First-principles data

We ran DFT-r2SCAN on a free-standing 2D crystal of Cu2Sb2S5 and found that its lattice constant a is 3.816 Å, its lattice constant b is 6.144 Å and its height between the outermost atoms is 5.684 Å.